Simulation summary

TM predicts that BaNi3 (No. 166) (+3% (0001) biaxial strain, out-of-plane dimension fixed) has a density of states within about 0.2 eV of the Fermi energy of 1.024 states/eV per atom and an average Fermi velocity of 2.609 10⁵ m/s. r2SCAN+D3(BJ) gives In2AlSe4 (No. 82) a density of states within about 0.2 eV of the Fermi energy of 0.331 states/eV per atom. r2SCAN meta-GGA gives InGa2B2Bi5 (No. 160) a volume of 28.7 Å3/atom. DFT (PBEsol) predicts that trigonal Se (No. 152) has an electron effective mass of 0.29 m_0. WC predicts that Pb2AlNbO6 (No. 225) (remark: doubtful: it includes the strain energy of another functional's geometry) has an E_form of -2.27 eV per atom. r2SCAN meta-GGA gives MnCo4Ga3 (No. 123) a density of states within about 0.2 eV of the Fermi energy of 0.367 states/eV per atom, a spin polarisation of the electronic states near the Fermi level of 25.36 % and a maximum spin magnetic moment on a single atom of 3.085 μB. rVV10 predicts that Ti2NbMoSe8 (No. 8) (+1% (100) biaxial strain) has an a-axis length of 26.21 Å, a lattice constant b of 3.501 Å, a lattice parameter c of 6.128 Å, a volumetric mass density of 5.566 g/cm3, a mean nearest-neighbor separation of 2.602 Å and a shortest Ti nearest-neighbour distance of 2.591 Å. HSE06@PBE predicts that PbCdSe2 (No. 156) has a calculated energy gap of 1.51 eV.